Formula; Space group; Case; experiment; Theory; Remark; Strong-absorption edge at α = 10 × 10⁴ cm⁻¹ [eV]; 589 nm reflectivity [%]; Optical constant n at 589 nm; Im(ñ) at 589 nm; Optical constant n at 193 nm; Im(ñ) at 193 nm
Ba3 Ga3 O14 Sb1 Si2; P321, No. 150; -; -; hybrid DFT (HSE06); -; 6.155; 7.403; 1.748; 0.000; 2.048; 0.228
Al2 Ba1 Ca1 O5; Cm, No. 8; at the lattice parameters of SrCaAl2O5; -; hybrid DFT (HSE06); -; 5.393; 9.979; 1.924; 0.000; 2.115; 0.170
coesite (SiO2); -; -1% (100) biaxial strain; unstrained SiO2 (coesite, monoclinic, C2/c): refractive index 1.599 (at 589 nm); DFT (PBEsol); -; 7.478; 6.229; 1.665; 0.000; 1.899; 0.003
O6 Sr1 Te1 Zr1; P312, No. 149; at 3 GPa; -; HLE17; -; 4.451; 9.530; 1.893; 0.000; 2.061; 0.524
S3 Sn1; P2_1/m, No. 11; at 1.5 GPa; -; r2SCAN+rVV10; -; 1.068; 40.84; 3.363; 1.924; 1.747; 1.812
hexagonal WSi2; P6_222, No. 180; uniaxial strain ∥ [0001]: +1%; unstrained WSi2 (C11b, I4/mmm): refractive index 1.159 (single crystal, at 193.7 nm, in the basal plane, reflectivity and ellipsometry); DFT (PBEsol); -; 1.178; 55.23; 5.201; 2.832; 2.307; 3.667
C1 Hg1 N2; P2_1/c, No. 14; -; -; r2SCAN+rVV10; -; 3.210; 16.76; 2.386; 0.000; 2.117; 1.189
Ca1 O8 P2 Ti1; C2/m, No. 12; +2.4% (100) biaxial strain; -; DFT (PBEsol); -; 3.085; 13.32; 2.150; 0.000; 1.880; 0.384
Ge-III; -; -; Ge (amorphous): refractive index 4 (long-wavelength limit); DFT (LDA); -; 0.996; 65.40; 6.016; 4.509; 0.773; 2.531
Cl2 O1 Se1; P2_1/m, No. 11; at 1 GPa; -; rev-vdW-DF2; -; 2.962; 20.49; 2.654; 0.000; 1.629; 0.413
O2 Se1; Pmc2_1, No. 26; (010)-plane biaxial strain: +2%, cell clamped out of plane; unstrained O2 Se1 (P42/mbc): refractive index 1.76 (at 589 nm); rev-vdW-DF2; doubtful: it relaxed to a cell whose proportions differ from the given one's by over 8%; 3.730; 16.22; 2.349; 0.000; 1.714; 1.518
Hg2 S1 Se2 Te1 Zn2; Amm2, No. 38; at the lattice parameters of Zn2Cd2SSe2Te; -; hybrid DFT (HSE06); -; 2.641; 23.24; 2.842; 0.218; 2.260; 1.958